- Ga$_4$Al$_2$AsSb$_5$ in No. 5, (100) surface, slab thickness = 12.8 Å: DFT-PBEsol electron affinity 4.23 eV
- FePt3 in P63/mmc, (10-10) surface, 9.5 Å film: DFT-r2SCAN surface energy 1.84 J/m²
- Co$_2$As$_2$O$_7$ in No. 1, neutral As vacancy defect (v$_\text{As}$) (site 1 of 2), 33 atoms per supercell: HISS (remark: not the ground state) computed widest gap near the Fermi level 2.584 eV, computed gap between filled and empty levels 2.584 eV, net spin moment of the cell 19 μB, largest spin moment on one atom 3.199 μB
- Ti2Mo2S5Te3 in P3m1: DFT (LDA) density of states within about 0.4 eV of the Fermi level 0.486 states/eV per atom
- Au$_2$BrI, S-for-I substitution (S$_\text{I}$) in a sheet, 1/9 substitution: DFT-HSE06 computed widest gap near the Fermi level 2.127 eV, net spin moment of the cell 0.999 μB, largest spin moment on one atom 0.460 μB
- Al$_7$NAs$_6$ in No. 146, Si-for-Al substitution (Si$_\text{Al}$) (site 1 of 3), 1/21 substitution: DFT-HSE06 computed widest gap near the Fermi level 1.921 eV, computed gap between filled and empty levels 0.000 eV
- Bi$_2$Sb$_4$Se$_3$Te$_6$ in No. 1, As-for-Se substitution (As$_\text{Se}$) (next to 1 Bi and 5 Sb), 1/6 substitution: r2SCAN+D3(BJ) substitution energy 1.16 eV
- In$_6$GaB$_3$P$_4$As$_6$ in No. 5: MACE-MPA-0 (machine-learned potential) shear modulus (Hill average) 25.76 GPa, Young's modulus (Hill average) 68.67 GPa, highest zone-centre vibration of the computed cell 416.3 cm⁻¹, energy of mixing from In3Ga2P2As3 and In3B2P2As3 in the Imm2 structure 19.20 meV/atom, Poisson's ratio (Hill average) 0.333, Vickers hardness (empirical estimate) 3.890 GPa